r²SCAN predicts that lanthanum fluoride selenide (LaSeF) in P6_3/mmc, #194 has an E_form of -3.35 eV per atom.
r²SCAN predicts that yttrium niobate (YNbO4) in I4_1/amd, #141 has an E_form of -3.35 eV per atom.
AM05 gives Hg4Se3S in Amm2 a computed band gap Eg of 0.00 eV.
r2SCAN+SOC predicts that CuPt4 in I4/m, #87 has a computed band gap Eg of 0.00 eV.
LDA predicts that BeCd2O3 in Imm2, #44 has a computed minimum direct band gap of 0.459 eV.
HSE06 gives K2TlAsF6 in R3 a computed band gap Eg of 5.40 eV.
MS0 gives ordered Sr0.25Ca0.75RhSn in I4mm, #107 (remark: doubtful: it includes the strain energy of another functional's geometry) an enthalpy of mixing ΔH_mix from the P4/nmm end members SrRhSn and CaRhSn of 3.368 meV/atom.
r2SCAN+SOC gives ordered Cs0.5Rb0.5CaSb in P4mm, #99 a mean atomic volume of 42.5 Å3/atom.
PBEsol gives MgZn3Hg2S5Se in Cm, #8 (remark: without LO-TO splitting) a highest phonon wavenumber at q = 0 (without LO–TO splitting) of 351 cm^-1.
rVV10 predicts that ordered HfS0.6SeTe0.4 in P3m1, #156 (+4.5% biaxial strain parallel to (0001)) (remark: without LO-TO splitting) has a highest phonon wavenumber at q = 0 (without LO–TO splitting) of 270 cm^-1.
revTPSS gives Hf4ZnAlN2 in P-6m2, #187 an electronic density of states near the Fermi level (within about 0.2 eV) of 0.300 states/eV per atom.
GLLB-SC gives silicon diselenide (SiSe2) in I-42d, #122 (+2.4% biaxial strain parallel to (001)) a computed band gap Eg of 4.25 eV. In the lab, unstrained SiSe2 (phase not stated) shows a band gap of 2.4 eV.
r²SCAN predicts that SrBeSbH in P3m1, #156 (+1.5% strain applied along the [0001] axis) (remark: without LO-TO splitting) has a highest phonon wavenumber at q = 0 (without LO–TO splitting) of 1491 cm^-1.
r2SCAN+D3(BJ) predicts that ordered Ga0.25Al0.75As0.5P0.25Sb0.25 in Cm, #8 has a mh* (harmonic average over directions) of 0.241 m_e and an enthalpy of mixing ΔH_mix from the R3m end members GaAl3P3Sb and GaAl3As3Sb of 2.529 meV/atom.
BEEF-vdW gives ZnHg3S4 in R3m an E_form of -0.23 eV per atom.
PBEsol gives CdBe6S7 in R3m a mh* (harmonic average over directions) of 0.715 m_e, a GH of 51.75 GPa, a polycrystalline Young's modulus (Hill) of 129.9 GPa, an elastic constant C11 of 161.3 GPa and an elastic constant C12 of 49.21 GPa.
r2SCAN+rVV10 predicts that Ru2RhNi in P2/m, #10 has an average band velocity magnitude at EF of 3.724 10⁵ m/s, a Drude plasma energy ħω_p averaged over directions of 7.555 eV and a ρ0λ averaged over transport directions of 4.607 10⁻¹⁶ Ω m².
HSE06 gives NaLi2MoF6 in R-3, #148 a computed band gap Eg of 4.54 eV.
PBEsol gives ordered Zr0.5Ti0.5N in Pmma, #51 an electronic density of states near the Fermi level (within about 0.2 eV) of 0.330 states/eV per atom.
r²SCAN predicts that magnesium germanide (Mg2Ge) in P4/nmm, #129 (remark: without LO-TO splitting) has a highest phonon wavenumber at q = 0 (without LO–TO splitting) of 317 cm^-1.
r2SCAN+D3(BJ) predicts that SrPtTeO6 in P312, #149 (-1.5% biaxial strain parallel to (0001)) has an εs of 8.4.
PBEsol predicts that BaCa2LaCu in P4/mmm, #123 has an E_form of 0.05 eV per atom.
r2SCAN+SOC gives ZrMoC2 in R3m, #160 an electronic density of states near the Fermi level (within about 0.2 eV) of 0.656 states/eV per atom.
PBEsol predicts that Gd2Rh6BC in Fm-3m, #225 has a total magnetic moment per atom of 1.39 Bohr magnetons per atom.